formula & symmetry & case & method & average volume per atom [Å³ per atom] \\
\hline
ZnBeTe₂ & R3m, no. 160 & +1.5% equibiaxial strain in (0001) & DFT (PBEsol) & 26 \\
Sn₂PtFeNb₂ & I4̄2d, no. 122 & +3% equibiaxial strain in (100) & HSE06 hybrid DFT & 19 \\